{"formula": "Ba2BiMnSe5", "sg": "Cmc21", "xc": "DFT-HSE06", "calculated bandgap [eV]": 0.00}
{"formula": "K3TlMn2Br9", "sg": "P-3m1", "xc": "r2SCAN+U+rVV10", "calculated bandgap [eV]": 0.00}
{"formula": "AlCr3VS8", "sg": "R3m", "xc": "DFT-r2SCAN", "calculated bandgap [eV]": 0.51}
{"formula": "KAg3Br6", "sg": "Cmmm", "xc": "DFT-HSE06", "calculated bandgap [eV]": 0.00}